Calculated properties

HSE06 gives Al<sub>2</sub>InScN<sub>4</sub> (space group P-4m2) a theoretical lowest direct bandgap of 3.206 eV. As measured, In5AgS8 (Fd-3m) has a band gap of 1.8 eV (300 K). M05-2X gives In<sub>5</sub>AgS<sub>8</sub> (space group P-42m) a theoretical energy band gap of 4.02 eV. r2SCAN predicts that Mg2AlIn3Se8 (space group R-3m) has a direction-averaged hole mass m<sub>h</sub> (harmonic mean) of 0.608 m_0, a highest phonon frequency at q = 0 for the cell used in the calculation of 290.0 cm⁻¹ and a mixing enthalpy with respect to Fd-3m MgAl<sub>2</sub>Se<sub>4</sub> and Fd-3m MgIn<sub>2</sub>Se<sub>4</sub> of 10.56 meV atom⁻¹. PBEsol+D3(BJ) gives Si<sub>5</sub>C<sub>3</sub> (space group Amm2) (at 16 gigapascals) an electronic DOS in a window of about ±0.2 eV centered on the Fermi energy of 0.266 states/eV per atom.